DFT results

r2SCAN gives Mn6Ta5Ti (Cmmm) an optical reflectivity R at 450 nm of 61 %, an optical reflectivity R at 550 nm of 59 %, an optical reflectivity R at 633 nm of 58 % and an optical reflectivity R at 650 nm of 57 %.